When the N–vacancy complex (NO–VMg) in magnesium oxide (space group Fm3̄m) (charge -1, spin 1, about C2v symmetry, nucleus: Mg with 5 O at 2.03 to 2.15 Å and 1 N at 2.19 Å, 2.19 Å from the atom with the most spin, mean of 4 alike) is calculated with r2SCAN on HSE06 geometries, the ²⁵Mg quadrupolar coupling constant C_Q is -2.63 MHz and the Voronoi spin population of the atom is 0.006 electrons. When the C–Mg complex (CO–MgHf) in monoclinic hafnium oxide (space group P2₁/c) (charge 0, spin 1, on the O site with 3 Hf at a mean 2.08 Å, about C1 symmetry, nucleus: Mg with 6 O at 1.99 to 2.31 Å and 1 C at 2.36 Å, part of the defect, 2.36 Å from the atom with the most spin) is calculated with DD-PBE0 on HSE06 geometries (remark: the ground state is unsure; the sign means little, as η is near 1), the ²⁵Mg quadrupolar coupling constant C_Q is 4.01 MHz. When Ga on Si's site next to Mg on Si's site in 4H-SiC (space group P63mc) (4H polytype, charge -1, spin 1, on the hexagonal site of Si and the quasi-cubic site of Si, about C1 symmetry, nucleus: Mg with 4 C at 2.06 to 2.16 Å, part of the defect, 2.11 Å from the atom with the most spin) is calculated with PBEsol on HSE06 geometries (remark: the ground state is unsure), the ²⁵Mg quadrupolar coupling constant C_Q is -9.75 MHz and the Voronoi spin population of the atom is 0.089 electrons.